DFT results

Compound	System	Theory	Remark	Thermochemical threshold at 0 K [eV]
F atom elimination from SnFI upon gas-phase electron capture to leave the SnI⁻ anion	-	ωB97M-V//ωB97X-D3(BJ)	not checked against measurements	3.47
gas-phase dissociative electron attachment e⁻ + MoO2(Me-amd)2 → MoO(Me-amd)2 + O⁻	Me-amd: N,N'-dimethylacetamidinato	r²SCAN-D4//ωB97X-D3(BJ)	not checked against measurements	4.04
F⁻ + CH2Cl⁺ ion-pair channel of gas-phase CH2FCl under electron impact	-	r²SCAN-D4//ωB97X-D3(BJ)	not checked against measurements	10.17
the gas-phase dissociative electron attachment e⁻ + MgH(NMe2) → Mg(NMe2) + H⁻	-	r²SCAN-D4//ωB97X-D3(BJ)	not checked against measurements	2.13
gas-phase dissociative ionization e⁻ + ZrMe(OMe) → Zr(OMe) + CH3⁺ + 2 e⁻	-	B2GP-PLYP-D3(BJ)//ωB97X-D3(BJ)	not checked against measurements; a ground state's spin is unsure; spin-contaminated	12.54
the gas-phase ion-pair formation e⁻ + ZrCl(OH)3 → Zr(OH)3⁺ + Cl⁻ + e⁻	-	CCSD(T)//ωB97X-D3(BJ)	not checked against measurements	8.00
the gas-phase dissociative ionization e⁻ + SiHFI2 → SiHI2 + F⁺ + 2 e⁻	-	r²SCAN-D4//ωB97X-D3(BJ)	not checked against measurements	23.66
gas-phase dissociative attachment (e + V(SH)4 → SH + V(SH)3⁻)	-	B2GP-PLYP-D3(BJ)//ωB97X-D3(BJ)	not checked against measurements	0.71
the gas-phase ion-pair formation e⁻ + Ru(EtCp)(dmpd) → Ru(dmpd)⁺ + EtCp⁻ + e⁻	dmpd: 2,4-dimethylpentadienyl	r²SCAN-D4//ωB97X-D3(BJ)	not checked against measurements	9.17
the gas-phase dissociative ionization e⁻ + Mn(O2CH)2 → Mn(O2CH)⁺ + O2CH + 2 e⁻	-	B2GP-PLYP-D3(BJ)//ωB97X-D3(BJ)	not checked against measurements	12.37
the gas-phase dissociative ionization e⁻ + AlCl(OSiMe3) → AlCl + OSiMe3⁺ (rearranged) + 2 e⁻	-	B2GP-PLYP-D3(BJ)//ωB97X-D3(BJ)	not checked against measurements	9.70
gas-phase dissociative ionization e⁻ + EtPO3H2 → CH3CH2PO2OH + H⁺ + 2 e⁻	parent molecule: ethylphosphonic acid	B2GP-PLYP-D3(BJ)//ωB97X-D3(BJ)	not checked against measurements	18.36